DFT results

TaN (P6_3/mmc); r2SCAN+rVV10; DOS near EF (about ±0.4 eV) 0.164 states/eV per atom
Rh3Mg2In (P-3m1); DFT-r2SCAN; DOS near EF (about ±0.4 eV) 0.446 states/eV per atom; energy of mixing ΔE_mix (reference states: RhIn and RhMg, both in space group Pm-3m) -78.28 meV per atom
Hf2NbSe6 (R-3); HSE12s; DOS near EF (about ±0.4 eV) 0.383 states/eV per atom
Sc4Au6CuPd (I4mm); DFT-PBEsol; DOS near EF (about ±0.4 eV) 0.387 states/eV per atom; G_VRH 53.25 GPa; aggregate Young's modulus Y (VRH) 141.4 GPa; C11 242.3 GPa; C12 49.43 GPa; C13 102.6 GPa
YZn2 (Imma); OFR2; DOS near EF (about ±0.4 eV) 0.631 states/eV per atom
MgZnIn (F-43m); DFT (LDA); DOS near EF (about ±0.4 eV) 0.353 states/eV per atom
PtSi2 (Fm-3m); SOGGA; DOS near EF (about ±0.4 eV) 0.314 states/eV per atom; highest Γ-point phonon frequency of the simulation cell 418.0 cm-1
Hf3Ru6In2Ga (Immm); DFT-r2SCAN; DOS near EF (about ±0.4 eV) 0.880 states/eV per atom; highest Γ-point phonon frequency of the simulation cell 215.1 cm-1; energy of mixing ΔE_mix (reference states: HfRu2In and HfRu2Ga, both in space group Fm-3m) 7.330 meV per atom